lithium mercury bromide (Li2HgBr4) (space group Pmn2_1)
functional: r²SCAN+rVV10
static dielectric constant: 6

gadolinium hafnium hydride (GdHfH4) (space group P4/mmm)
functional: the free ion's multiplets
300 K effective moment of the f-block ion in the free-ion limit: 7.9 Bohr magnetons